Sr2Bi2O2Se3 [#12], (010) surface, 6.1 Å thin film by r2SCAN => surface energy σ 0.86 J/m^2
ordered GaAs0.125Sb0.875 [#38], neutral Ga vacancy (site 2 of 5), supercell size: 32 atoms by HSE06 => computed widest gap in the density of states around E_F 0.420 eV, computed occupied-unoccupied gap 0.000 eV
Ni3Sn [I4/mmm], (100) surface, 7.5 Å film by PET-OMat-S (machine-learned potential) => surface energy σ 1.68 J/m^2
CdSnSe2 [#2], neutral Sn vacancy (site 1 of 2), pure-element reservoirs, 24-atom supercell by r²SCAN+rVV10 (remark: doubtful: it includes the strain energy of another functional's geometry) => defect formation energy 0.77 eV
AgSn4Se5 [#87], (110) surface, 6.5 Å thin film by HSE06 (remark: doubtful: it includes the strain energy of another functional's geometry) => surface energy σ 0.24 J/m^2
LaIr2GeSi [#107], (100) surface, 8.3 Å thin film by HISS (remark: doubtful: it includes the strain energy of another functional's geometry) => surface energy σ 1.79 J/m^2
Sr3PdSn3Bi2, (10-10) film, about 14 Å thick (on the ordered crystal's own axes) by HSE06 => density of states within about 0.2 eV of the Fermi energy 0.259 states/eV per atom
BaMg2AgIn [#42] by BLYP => density of states within about 0.4 eV of the Fermi energy 0.725 states/eV per atom
A15 Nb3Ge, Ge-site Ti, sublattice concentration 1/8 by rev-vdW-DF2 => density of states within about 0.4 eV of the Fermi energy 1.024 states/eV per atom
Pt5Pd [#123], (110) surface, 3.9 Å thin film by HSE06 (remark: doubtful) => density of states within about 0.2 eV of the Fermi energy 1.028 states/eV per atom
LaPt4 [#139] by vdW-DF => density of states within about 0.4 eV of the Fermi energy 1.164 states/eV per atom
Cs2Hg3Ge2S8 [#2], (110) surface, 8.0 Å thin film by PBEsol => E_vac − E_CBM 3.72 eV